Calculations on thortveitite-type scandium digermanate (+0.75% biaxial strain in the (100) plane) with MACE-MPA-0+D3(BJ) (machine-learned potential) (remark: without LO-TO splitting) yield a top zone-centre optical mode of 938 cm⁻¹. Calculations on magnesium tetraphosphide (P2<sub>1</sub>/c, No. 14) with BEEF-vdW yield a ΔE<sub>f</sub> of -0.35 eV atom⁻¹. Calculations on Au1 Co2 Hf1 (P4/mmm, No. 123) with DFT (r2SCAN) yield a magnetic moment per atom of 0.23 Bohr magnetons per atom. With AM05, we obtain for Mg1 Si1 Zr1 (P-6m2, No. 187) (remark: doubtful: it relaxed to a cell whose proportions differ from the given one's by over 8%) a density of states within about 0.2 eV of the Fermi energy of 0.363 states/eV per atom and a ⟨v<sub>F</sub>⟩ of 6.143 10⁵ m/s.